{"formula": "Hf2ZrTiSi4", "sg": "Pm", "xc": "r2SCAN", "density of states within about 0.4 eV of the Fermi energy [states/eV per atom]": 0.299}
{"formula": "monoclinic ordered Hf₀.₅Ti₀.₅I₂.₅Br₀.₅", "sg": "Cm", "case": "1/1 SL", "xc": "TM", "density of states within about 0.4 eV of the Fermi energy [states/eV per atom]": 0.372}
{"formula": "monoclinic ordered ScFeSi₀.₇₅Ge₀.₂₅", "sg": "Pm", "xc": "BEEF-vdW", "density of states within about 0.4 eV of the Fermi energy [states/eV per atom]": 1.037}
{"formula": "rock-salt InAs", "sg": "Fm-3m", "xc": "LDA", "density of states within about 0.4 eV of the Fermi energy [states/eV per atom]": 0.520, "Voigt–Reuss–Hill shear modulus [GPa]": 31.25, "Young's modulus (Voigt–Reuss–Hill average) [GPa]": 82.29, "c11 [GPa]": 157.0, "c12 [GPa]": 33.69, "c44 [GPa]": 19.10, "measured": "InAs (F-43m): Young's modulus 76 GPa (polycrystal); InAs (zincblende, F-43m): shear modulus 31.4 GPa (isotropic polycrystal average)"}
{"formula": "MnCoN2", "sg": "P-4m2", "case": "2 + 2 superlattice", "xc": "r2SCAN", "density of states within about 0.4 eV of the Fermi energy [states/eV per atom]": 0.687}
{"formula": "orthorhombic SnInAg₆", "sg": "Cmmm", "case": "1/1 SL", "xc": "LDA", "density of states within about 0.4 eV of the Fermi energy [states/eV per atom]": 0.272}
{"formula": "orthorhombic Ir₇CoFe₄", "sg": "Cmmm", "xc": "BEEF-vdW", "remark": "not the ground state", "density of states within about 0.4 eV of the Fermi energy [states/eV per atom]": 1.220, "spin polarisation near the Fermi level [%]": -0.01, "maximum site-projected spin moment [Bohr magnetons]": 2.219}
{"formula": "tetragonal BiAl₃Te₂", "sg": "I4/mmm", "xc": "BLYP", "density of states within about 0.4 eV of the Fermi energy [states/eV per atom]": 0.342}